Simulation summary

amorphous ternary oxide containing indium and zinc in a mole ratio of 5 to 1, In atom (neighbours O at 2.09, 2.13, 2.18, 2.18 and 2.18 Å; H at 1.87 Å; nearest metal In at 3.13 Å; 1.87 Å from the defect) at an O vacancy with one H 3.7 Å away (charge -1; as H on metal; the missing O was bonded to 3 In; the metals nearest to the vacant site are In at 1.9 Å, In at 2.0 Å, In at 2.4 Å, In at 2.7 Å and Zn at 4.0 Å) / LAK ΔSCF on r²SCAN geometries (remark: not checked against measurements; a learned potential made the glass; the structure isn't a minimum in HSE06; it may ionize in a larger cell; metals trap two of the electrons, and in HSE06 such forms are almost never as stable as charge +1; without the cell's charged background, about 0.2 eV higher per unit of positive charge) / ΔEB(In 3d) with respect to the pristine-film In average: -0.69 eV
amorphous In2O3, In atom (with a share of the trapped electrons; neighbours O at 2.16, 2.17, 2.18 and 2.26 Å; nearest metal In at 2.92 Å; 2.58 Å from the defect) at interstitial H (charge -1; as a hydroxyl; nearest metals In at 2.6 Å, In at 2.7 Å, In at 2.7 Å, In at 2.7 Å and In at 2.9 Å) / LAK ΔSCF on r²SCAN geometries (remark: not checked against measurements; a learned potential made the glass; it may ionize in a larger cell; metals trap two of the electrons, and in HSE06 such forms are almost never as stable as charge +1; without the cell's charged background, about 0.2 eV higher per unit of positive charge) / ΔEB(In 3d) with respect to the pristine-film In average: -0.39 eV